First-principles data

Compound & Symmetry & System & Functional & Remark & Result \\
\hline
ordered Hf0.5Zr0.5O2 & Pc & defect pair of a W-for-Hf substitution and a Zr monovacancy, polar orthorhombic phase, Hf and Zr in alternate (001) planes, charge -3, spin 1/2, about C1 symmetry, nucleus: O with 1 W at 2.06 Å, 1 Hf at 2.07 Å and 1 Zr at 2.16 Å, 2.06 Å from the atom with the most spin & PBEsol on HSE06 geometries & - & isotropic ¹⁷O hyperfine constant A_iso -2.07 MHz; anisotropic part b of the ¹⁷O hyperfine interaction (A∥ = a_iso + 2b) -4.99 MHz; ¹⁷O NQCC 2.46 MHz; local spin population from Voronoi analysis 0.047 electrons \\
rutile tin(IV) oxide & P4_2/mnm & Os-for-Sn substitution, charge +3, spin 1/2, about D2h symmetry, nucleus: O with 3 Sn at 2.04 to 2.12 Å, 3.76 Å from the atom with the most spin, mean of 4 alike & HSE & - & isotropic ¹⁷O hyperfine constant A_iso -8.72 MHz; anisotropic part b of the ¹⁷O hyperfine interaction (A∥ = a_iso + 2b) -3.33 MHz; ¹⁷O NQCC 7.10 MHz; quadrupole asymmetry parameter 0.31; local spin population from Voronoi analysis 0.019 electrons; atomic s spin population ρs (PAW sphere) 0.001 electrons \\
rutile (titanium(IV) oxide) & - & Ru-for-Ti substitution, charge +2, spin 1, about C2 symmetry, nucleus: O with 2 Ti at 1.93 Å and 1 Ru at 2.07 Å, 2.07 Å from the atom with the most spin & DD-PBE0 on HSE06 geometries & - & isotropic ¹⁷O hyperfine constant A_iso 0.50 MHz; anisotropic part b of the ¹⁷O hyperfine interaction (A∥ = a_iso + 2b) -1.37 MHz; ¹⁷O NQCC -3.59 MHz; local spin population from Voronoi analysis 0.017 electrons \\
bixbyite In2O3 & Ia-3 & Sn on In's site next to Zn on In's site, charge +1, spin 1/2, on the In site with 6 O at a mean 2.19 Å and the In site with 6 O at a mean 2.19 Å, about C1 symmetry, nucleus: O with 4 In at 2.15 to 2.29 Å, 2.66 Å from the atom with the most spin & r²SCAN on HSE06 geometries & a lower, rearranged state exists; in a test radical the isotropic part was over 25% off the all-electron value & isotropic ¹⁷O hyperfine constant A_iso -18.0 MHz; anisotropic part b of the ¹⁷O hyperfine interaction (A∥ = a_iso + 2b) -20.5 MHz \\
monoclinic hafnium(IV) oxide & - & defect pair of a S-for-O substitution and a Sr-for-Hf substitution, charge +1, spin 1/2, on the O site with 3 Hf at a mean 2.08 Å, about C1 symmetry, nucleus: O with 1 S at 2.03 Å and 3 Hf at 2.15 to 2.21 Å, 2.03 Å from the atom with the most spin & DD-PBE0 on HSE06 geometries & this charge is never the stable one & isotropic ¹⁷O hyperfine constant A_iso -50.1 MHz; anisotropic part b of the ¹⁷O hyperfine interaction (A∥ = a_iso + 2b) -36.2 MHz; ¹⁷O NQCC -4.53 MHz; local spin population from Voronoi analysis 0.217 electrons \\
beta-Ga2O3 & C2/m & Ca on Ga's site next to Cl on O's site, charge +2, spin 1, on the Ga site with 4 O at a mean 1.84 Å and the O site with 3 Ga at a mean 1.91 Å, about C1 symmetry, nucleus: O with 2 Ga at 1.89 to 2.00 Å and 1 Ca at 2.18 Å, with the most spin & HSE & - & isotropic ¹⁷O hyperfine constant A_iso -26.6 MHz; anisotropic part b of the ¹⁷O hyperfine interaction (A∥ = a_iso + 2b) -62.6 MHz; ¹⁷O NQCC -13.2 MHz; quadrupole asymmetry parameter 0.62; local spin population from Voronoi analysis 0.826 electrons; atomic s spin population ρs (PAW sphere) 0.013 electrons \\
alpha-quartz silicon(IV) oxide & P3_221 & defect pair of a Ga-for-Si substitution and interstitial Li, charge +1, spin 1/2, about C1 symmetry, nucleus: O with 2 Si at 1.59 to 1.64 Å, 2.52 Å from the atom with the most spin & DD-PBE0 on HSE06 geometries & HSE06, which gave the structure, may spread the hole too far & isotropic ¹⁷O hyperfine constant A_iso -12.4 MHz; anisotropic part b of the ¹⁷O hyperfine interaction (A∥ = a_iso + 2b) -8.62 MHz; ¹⁷O NQCC -5.20 MHz; local spin population from Voronoi analysis 0.043 electrons \\
cubic magnesium monoxide & Fm-3m & defect pair of an Al-for-Mg substitution and a B-for-Mg substitution, charge +1, spin 1/2, about Cs symmetry, nucleus: O with 1 B at 1.53 Å and 5 Mg at 2.09 to 2.38 Å, 1.53 Å from the atom with the most spin & HSE & - & isotropic ¹⁷O hyperfine constant A_iso -62.6 MHz; anisotropic part b of the ¹⁷O hyperfine interaction (A∥ = a_iso + 2b) -5.98 MHz; ¹⁷O NQCC -4.30 MHz; quadrupole asymmetry parameter 0.06; local spin population from Voronoi analysis 0.043 electrons; atomic s spin population ρs (PAW sphere) 0.006 electrons \\
HfSiO4 & I41/amd & Zn on Hf's site, charge -1, spin 1/2, about Cs symmetry, nucleus: O with 1 Si at 1.63 Å and 2 Hf at 2.12 to 2.30 Å, 2.64 Å from the atom with the most spin, mean of 2 alike & HSE & this charge is never the stable one & isotropic ¹⁷O hyperfine constant A_iso -6.26 MHz; anisotropic part b of the ¹⁷O hyperfine interaction (A∥ = a_iso + 2b) -7.88 MHz; ¹⁷O NQCC -2.60 MHz; quadrupole asymmetry parameter 0.80; local spin population from Voronoi analysis 0.043 electrons; atomic s spin population ρs (PAW sphere) 0.001 electrons \\
hexagonal La2O3 & P-3m1 & Ge on La's site next to Ge on La's site, charge -1, spin 1/2, about C1 symmetry, nucleus: O with 1 Ge at 1.82 Å and 3 La at 2.55 to 2.63 Å, 1.82 Å from the atom with the most spin & DD-PBE0 on HSE06 geometries & this charge is never the stable one & isotropic ¹⁷O hyperfine constant A_iso -44.9 MHz; anisotropic part b of the ¹⁷O hyperfine interaction (A∥ = a_iso + 2b) -15.4 MHz; ¹⁷O NQCC -4.92 MHz; local spin population from Voronoi analysis 0.093 electrons \\
α-aluminum(III) oxide & R-3c & defect pair of a C-for-Al substitution and a Zn-for-Al substitution, charge -1, spin 1/2, about C1 symmetry, nucleus: O with 1 C at 1.36 Å, 1 Zn at 2.02 Å and 2 Al at 2.06 to 2.15 Å, 1.36 Å from the atom with the most spin & HSE & - & isotropic ¹⁷O hyperfine constant A_iso -16.4 MHz; anisotropic part b of the ¹⁷O hyperfine interaction (A∥ = a_iso + 2b) -14.4 MHz; ¹⁷O NQCC -9.12 MHz; quadrupole asymmetry parameter 0.19; local spin population from Voronoi analysis 0.072 electrons; atomic s spin population ρs (PAW sphere) 0.002 electrons \\
monoclinic ZrO2 & P21/c & Mn on Zr's site, charge 0, spin 3/2, about C1 symmetry, nucleus: O with 1 Mn at 1.93 Å and 2 Zr at 2.18 to 2.21 Å, 1.93 Å from the atom with the most spin & DD-PBE0 on HSE06 geometries & - & isotropic ¹⁷O hyperfine constant A_iso 1.56 MHz; anisotropic part b of the ¹⁷O hyperfine interaction (A∥ = a_iso + 2b) 4.81 MHz; ¹⁷O NQCC -5.75 MHz; local spin population from Voronoi analysis -0.009 electrons \\
monoclinic indium gallium zinc oxide & P2/m & Tc-for-Ga substitution, Ga and Zn ordered in rows, charge 0, spin 2, about Cs symmetry, nucleus: O with 1 Ga at 1.84 Å, 1 Zn at 1.99 Å and 1 Tc at 2.03 Å, 2.03 Å from the atom with the most spin, mean of 2 alike & r²SCAN on HSE06 geometries & in a test radical the isotropic part was over 25% off the all-electron value & isotropic ¹⁷O hyperfine constant A_iso -13.1 MHz; anisotropic part b of the ¹⁷O hyperfine interaction (A∥ = a_iso + 2b) 1.13 MHz \\
zircon (ZrSiO4) & - & defect pair of a F-for-O substitution and a N-for-O substitution, charge -1, spin 1/2, about Cs symmetry, nucleus: O with 1 Si at 1.62 Å and 2 Zr at 2.14 to 2.27 Å, 2.27 Å from the atom with the most spin & r²SCAN on HSE06 geometries & this charge is never the stable one; in a test radical the isotropic part was over 25% off the all-electron value & isotropic ¹⁷O hyperfine constant A_iso 0.83 MHz; anisotropic part b of the ¹⁷O hyperfine interaction (A∥ = a_iso + 2b) -0.39 MHz \\
tetragonal SrTiO3 & I4/mcm & Al on Ti's site next to interstitial H, charge +1, spin 1/2, about C1 symmetry, nucleus: O with 2 Ti at 1.94 to 1.99 Å and 3 Sr at 2.63 to 2.85 Å, 5.25 Å from the atom with the most spin & DD-PBE0 on HSE06 geometries & some of the distortion may be the host's own & isotropic ¹⁷O hyperfine constant A_iso -3.76 MHz; anisotropic part b of the ¹⁷O hyperfine interaction (A∥ = a_iso + 2b) -4.29 MHz; ¹⁷O NQCC -1.20 MHz; local spin population from Voronoi analysis 0.025 electrons \\